DFT results

H abstraction, Mo((CH3)3CN)2(N(CH3)2)2(ads) → Mo((CH3)3CN)2(CH3NCH2)(N(CH3)2)(ads) + H(ads), on Mo(321) with 16.2 B atoms/nm² preadsorbed, 1.67 nm² of surface per periodic cell by rev-vdW-DF2 (remark: this method missed its lab check on clean surfaces' barriers; an adsorbed state may be short-lived; the barrier may be far too high, as the path may not begin at the reactant's lowest pose; only an estimate, as no saddle converged) -> activation energy from the adsorbed reactant 1.52 eV
the reaction Ru(CH2CHCH2)2(cod)* → Ru(CH2CHCH2)(CH2CHCH)(cod)* + H* on Ru(0001) precovered with 1.9 CH2CHCH2 per nm², 1.59 nm² cell, cod: 1,5-cyclooctadiene by optB88-vdW//rev-vdW-DF2 (remark: the same calculation in rev-vdW-DF2 missed its lab check on clean surfaces' barriers) -> activation energy from the adsorbed reactant 0.26 eV, change in apparent activation energy relative to the clean surface, both measured from the gas phase 0.10 eV
reaction Ir(acac)(CO)2* → Ir(CO)2* + acac* on Ir(111) precovered with 5.6 NH per nm², 1.61 nm² cell, acac: acetylacetonate by r2SCAN+rVV10//rev-vdW-DF2 (remark: the same calculation in rev-vdW-DF2 missed its lab check on clean surfaces' barriers; the layer has a lower arrangement that the search missed; the barrier may be far too high, as the path may not begin at the reactant's lowest pose; the layer rearranges into a higher form than its reference, and a lower one may exist; the search may have missed a lower arrangement of the layer; DFT didn't follow the whole path) -> activation energy from the adsorbed reactant 1.84 eV, transition-state energy relative to the gas-phase reactant -1.13 eV, change in apparent activation energy relative to the clean surface, both measured from the gas phase 1.27 eV
reaction HI* → H* + I* on Rh(111) precovered with 1.9 (EtCp) per nm², 1.57 nm² of surface per periodic cell by rev-vdW-DF2 (remark: this method missed its lab check on clean surfaces' barriers; the saddle is mainly another motion than the bond's breaking) -> activation energy from the adsorbed reactant 0.08 eV, reverse activation barrier from the separately adsorbed products 2.18 eV